Crystal & Case & Functional & Remark & Optical (vertical) transition level ε$_{opt}$(+2→+1) with respect to the valence band maximum of amorphous La$_2$O$_3$ [eV] & Structural relaxation energy after vertical charging, q = +2 to q = +1 [eV] & Optical (vertical) transition level ε$_{opt}$(+1→+2) with respect to the valence band maximum of amorphous La$_2$O$_3$ [eV] & Structural relaxation energy after vertical charging, q = +1 to q = +2 [eV] & Mass-weighted structural difference between the equilibrium geometries in charge states +2 and +1 [amu^½ Å] \\
\hline
a-La$_2$O$_3$/a-HfO$_2$ interface with a nearby oxygen vacancy & z = 4.5 Å into a-La$_2$O$_3$ (z = 0 at interface 2), bonding neighbors: 4 La & DFT-HSE06 & one site in one model; not converged with the cell's size; a lower structure may be missing; this method missed its lab check; includes rebonding & 4.17 & 0.99 & 2.27 & 0.91 & 5.8 \\